Computed values

MACE-MPA-0 (machine-learned potential) run on NiCa₄Se₅ [R3̄m] finished: compression modulus = 51 GPa
DFT-PBEsol run on Ir₂Nb [C2/m] finished: compression modulus = 301 GPa
DFT-HSE06 run on InY₄S₃ [I4/mmm] finished: compression modulus = 79 GPa
MACE-MPA-0 (machine-learned potential) run on Ca2ZnO3 [Immm] finished: compression modulus = 117 GPa
PET-OMat-S (machine-learned potential) run on HgLi₂SiS₃Se [Cc] finished: compression modulus = 37 GPa
EAM (force field) run on half-Heusler PbNiTi finished: compression modulus = 86 GPa
MACE-MPA-0 (machine-learned potential) run on InCo₃Y₃ [Cmcm] finished: compression modulus = 79 GPa
DFT-PBEsol run on niobium (Nb) [Fd3̄m] finished: compression modulus = 183 GPa; vs observed: Nb (bcc, Im-3m): bulk modulus 170.3 GPa (polycrystal, 298 K)
SevenNet-0 (machine-learned potential) run on HgCu₂SiSeTe₃ [Cm] finished: compression modulus = 48 GPa
PBEsol+D3 run on Ca₄As₂HBr [R3̄m] finished: compression modulus = 36 GPa
DFT-PBEsol run on VTaGe [Imma] finished: compression modulus = 205 GPa
PET-MAD-S 1.6 (machine-learned potential) run on ordered Hg₀.₂Mg₀.₈S₀.₂Se₀.₈ [R3m] finished: compression modulus = 49 GPa
DFT-PBEsol run on NiPd₅Fe₆ [Immm] finished: compression modulus = 199 GPa
DFT-HSE06 run on Zr2Ni4ZnAl [P-3m1] finished: compression modulus = 156 GPa
MACE-MPA-0 (machine-learned potential) run on Fe₃CdN₄ [Pc] finished: compression modulus = 91 GPa
DFT-r2SCAN run on Pd₂CoTi₂Si₄ [P3̄m1], in the Ti₂CoNi₂Si₄ lattice finished: compression modulus = 251 GPa